HSE06 run on near-interface Si dangling bond (back-bonds to 2 Si, 1 O) with its Si replaced by Sb, HfO2 on Si(001), 0.6 Å inside the Si from interface 2, where its bottom (001) surface meets HfO2 (remark: one site in one model; this method missed its lab check) finished: isotropic part of the 121Sb hyperfine tensor at the atom with the largest spin, charge state -1 = -79.4 MHz